Simulation summary

- Ga2Se3 (Cmc21): HSE06+D3(BJ) ΔE$_f$ -0.63 eV/atom; vs measured: Ga2Se3 (phase not stated): formation enthalpy -406 kJ/mol
- MgNa$_2$SiSe$_4$ (I$\bar{4}$2m), same cell size and shape as MgAg$_2$SiSe$_4$: HSE06 calculated band-gap energy 2.86 eV
- La$_4$O$_4$TeS (Cmmm): r2SCAN D$_{calc}$ 6.108 g cm⁻³, average nearest-neighbour interatomic distance 2.594 Å, lattice parameter along the a axis 5.732 Å, b lattice parameter 12.89 Å, c 5.732 Å, average distance between Te and its 22 nearest neighbours 3.796 Å
- InAl7N8 (P3m1): PET-OMAD-S (machine-learned potential) direction-averaged lattice contribution to the thermal conductivity at 300 K 97.33 W m⁻¹ K⁻¹, lattice contribution to the thermal conductivity normal to the c axis at 300 K 133.0 W m⁻¹ K⁻¹, lattice contribution to the c-axis thermal conductivity at 300 K 26.03 W m⁻¹ K⁻¹, mean phonon thermal conductivity κ$_{ph}$ at 300 K, excluding phonon-isotope scattering 97.58 W m⁻¹ K⁻¹
- Hf$_2$ZnCu (P4/mmm): rMS-RPBEl volume 17.2 A^3/atom
- FeRhAl$_2$ (P4/mmm): HSE06 (remark: without LO-TO splitting) highest phonon wavenumber at q = 0 (without LO–TO splitting) 407 cm⁻¹
- MgZn4Se2Te3 (R3m): HSE06 calculated minimum direct energy gap 1.639 eV
- CaWO4 (I41/a), -2% uniaxial strain along [001]: r2SCAN E$_{strain}$ 1.936 meV/atom, uniaxial stress σ (positive in tension) -2.421 GPa
- RaPbSO$_6$ (P312): r2SCAN lowest ω$_{opt}$(Γ) (< 0 if imaginary) 70.53 cm⁻¹
- BaPbS$_2$ (R$\bar{3}$m): B1WC calculated band-gap energy 2.58 eV
- Mg$_2$YPd$_2$ (I4/mmm): SevenNet-0 (machine-learned potential) ΔE$_f$ -0.66 eV/atom
- Cs$_2$Li$_2$ThO$_4$ (C2/m): r2SCAN electron effective mass 0.62 m0